Computed values

r2SCAN+U gives CsUMoO₆ (Imma, No. 74) a magnitude of the spin contribution to the molybdenum magnetic moment in the presence of SOC of 0.51 μB and a net spin magnetic moment including spin–orbit interaction of 0.99 μB per formula unit.
r2SCAN+U+rVV10 predicts that RbPuVCl₆ (P3̄1c, No. 163) has a magnitude of the spin contribution to the plutonium magnetic moment in the presence of SOC of 4.53 μB and a magnitude of the spin contribution to the vanadium magnetic moment in the presence of SOC of 2.49 μB.
r²SCAN gives TiSbPoO₆ (P312, No. 149) a magnitude of the spin contribution to the titanium magnetic moment in the presence of SOC of 0.00 μB.
r2SCAN+U predicts that CuPtCrO₆ (C2/c, No. 15) has a magnitude of the spin contribution to the copper magnetic moment in the presence of SOC of 0.79 μB, a magnitude of the spin contribution to the platinum magnetic moment in the presence of SOC of 0.28 μB, a magnitude of the spin contribution to the chromium magnetic moment in the presence of SOC of 1.69 μB, a magnitude of the spin contribution to the oxygen magnetic moment in the presence of SOC of 0.29 μB and a net spin magnetic moment including spin–orbit interaction of 0.91 μB per formula unit.
r2SCAN+U gives Li₃MnTeO₆ (C2, No. 5) a magnitude of the spin contribution to the manganese magnetic moment in the presence of SOC of 3.33 μB.
r2SCAN+rVV10 gives Cs₂GaNpCl₆ (Fm3̄m, No. 225) a magnitude of the spin contribution to the neptunium magnetic moment in the presence of SOC of 3.53 μB.
r²SCAN predicts that ScTi₄Pt₅ (P4/mmm, No. 123) has a magnitude of the spin contribution to the titanium magnetic moment in the presence of SOC of 0.61 μB.
r2SCAN+U gives Cu₃Fe₄AmO₁₂ (Im3̄, No. 204) a magnitude of the spin contribution to the copper magnetic moment in the presence of SOC of 0.14 μB, a magnitude of the spin contribution to the iron magnetic moment in the presence of SOC of 3.89 μB and a magnitude of the spin contribution to the americium magnetic moment in the presence of SOC of 5.11 μB.
r²SCAN predicts that FeIr₂Pd (R3̄m, No. 166) has a magnitude of the spin contribution to the iron magnetic moment in the presence of SOC of 3.02 μB and a net spin magnetic moment including spin–orbit interaction of 3.11 μB per formula unit.
r2SCAN+rVV10 gives LiBiUS₄ (Imma, No. 74) a magnitude of the spin contribution to the uranium magnetic moment in the presence of SOC of 1.80 μB.
r²SCAN gives RbNpO3 (Pm-3m) a magnitude of the spin contribution to the neptunium magnetic moment in the presence of SOC of 1.70 μB and a net spin magnetic moment including spin–orbit interaction of 1.87 μB per formula unit.
r²SCAN predicts that Bi₂CuRhO₆ (P2₁/c, No. 14) has a magnitude of the spin contribution to the copper magnetic moment in the presence of SOC of 0.55 μB and a magnitude of the spin contribution to the rhodium magnetic moment in the presence of SOC of 0.20 μB.
r²SCAN gives KNiPu₂S₄ (Cmcm, No. 63) a magnitude of the spin contribution to the nickel magnetic moment in the presence of SOC of 0.80 μB, a magnitude of the spin contribution to the plutonium magnetic moment in the presence of SOC of 4.48 μB and a net spin magnetic moment including spin–orbit interaction of 8.72 μB per formula unit.
r2SCAN+U gives La₂CuPtO₆ (P2₁/m, No. 11) a magnitude of the spin contribution to the copper magnetic moment in the presence of SOC of 0.61 μB.
r²SCAN gives RbIrPoO₆ (P312, No. 149) a magnitude of the spin contribution to the iridium magnetic moment in the presence of SOC of 0.80 μB.
r2SCAN+U predicts that Sr₃MnSnO₇ (I4mm, No. 107) has a magnitude of the spin contribution to the manganese magnetic moment in the presence of SOC of 2.58 μB.
r²SCAN gives NaPuMoO₄(SeO₄) (I4̄, No. 82) a magnitude of the spin contribution to the plutonium magnetic moment in the presence of SOC of 4.27 μB and a net spin magnetic moment including spin–orbit interaction of 4.87 μB per formula unit.
r2SCAN+rVV10 predicts that ScNpCl₆ (C2/m, No. 12) has a magnitude of the spin contribution to the neptunium magnetic moment in the presence of SOC of 3.53 μB and a net spin magnetic moment including spin–orbit interaction of 3.88 μB per formula unit.
r²SCAN gives Li₂PaS₃ (C2/m, No. 12) a magnitude of the spin contribution to the protactinium magnetic moment in the presence of SOC of 0.82 μB.
r²SCAN predicts that HfCoRuSn (F4̄3m, No. 216) has a magnitude of the spin contribution to the cobalt magnetic moment in the presence of SOC of 1.42 μB and a magnitude of the spin contribution to the ruthenium magnetic moment in the presence of SOC of 0.21 μB.
r²SCAN gives Pa₂S₃ (Pnma, No. 62) a magnitude of the spin contribution to the protactinium magnetic moment in the presence of SOC of 0.77 μB.
r²SCAN gives YNpGe2O8 (I-4m2) a magnitude of the spin contribution to the neptunium magnetic moment in the presence of SOC of 1.69 μB and a net spin magnetic moment including spin–orbit interaction of 1.84 μB per formula unit.
r2SCAN+U gives Ca2FeTeO6 (P-1) a magnitude of the spin contribution to the iron magnetic moment in the presence of SOC of 3.40 μB.
r²SCAN gives LiPuAsO (P4/nmm) a magnitude of the spin contribution to the plutonium magnetic moment in the presence of SOC of 3.69 μB, a magnitude of the spin contribution to the arsenic magnetic moment in the presence of SOC of 0.15 μB and a net spin magnetic moment including spin–orbit interaction of 3.92 μB per formula unit.